DFT results

| compound | space group | system | functional | net cell magnetic moment change ΔM for one added He atom [μ_B] |
|---|---|---|---|---|
| Hf2TaAlC2 | P63/mmc | He_i | r²SCAN | 0.00 |
| Y3IrPd3 | R-3 | He_i | r²SCAN | 0.00 |
| Y6Pt7Ag | R-3 | interstitial He | MS2 | 0.00 |
| Lu6Pt7Cu | R-3 | He_i | MS2 | 0.00 |
| Zr5Sn3C | P63/mcm | interstitial He | r²SCAN | 0.00 |
| delta-Pd2Al3 | P-3m1 | interstitial He | r²SCAN | 0.00 |
| Y8C3OSe4 | R-3m | He_i | r²SCAN | 0.00 |
| ScCu4P2 | P42/mnm | He_i | r²SCAN | 0.00 |
| Hf2Ti6N8Te | Cmmm | He_i | r²SCAN | 0.00 |
| NaYAgScO4 | P21/m | He_i | r²SCAN | 0.00 |
| K3NaLa4O8 | Pmm2 | He_i | r²SCAN | 0.00 |
| Lu2OsAl3 | P63/mmc | He_i | r²SCAN | 0.60 |
| AgCuGa2O4 | P-6m2 | interstitial He | r²SCAN | 0.00 |
| KZr2Ir2Pt2AlAs2 | R-3m | He_i | r²SCAN | 0.00 |
| Na2AlWO5F | Imma | interstitial He | r²SCAN | 0.00 |
| AcRu2P2 | I4/mmm | He_i | r²SCAN | 0.00 |
| FeNiP6 | C2/m | interstitial He | r²SCAN | 0.00 |
| HfZr4C4 | I4/m | He_i | r²SCAN | 0.94 |
| EuOs2P2 | I4/mmm | interstitial He | r²SCAN | 0.24 |
| half-Heusler ZrIrSb | - | He_i | r²SCAN | 0.00 |
| AlN | Cmc21 | He_i | r²SCAN | 0.00 |
| hexagonal delafossite YCuO2 | - | He_i | r²SCAN | 0.00 |
| Y4Pd7Pt8 | P4/m | He_i | r²SCAN | 0.00 |
| Ba3SrRu2O9 | P63/mmc | interstitial He | r²SCAN | 0.00 |
| Sc2Hf5Ti2N10 | C2/m | He_i | r²SCAN | 0.00 |
| Y5Ni10Al2 | Imm2 | He_i | r²SCAN | 0.00 |
| Ta7C8 | Fm-3m | interstitial He | r²SCAN | 0.00 |
| CaPd2O5 | P-1 | He_i | r²SCAN | 0.00 |
| LuRhO3 | Pnma | interstitial He | r²SCAN | 0.00 |